AgZnVSO3 in P1 by PBEsol => electron effective mass 1.54 electron masses
BaMg2SbBi in Cm by r2SCAN => volume 33.4 Å³ per atom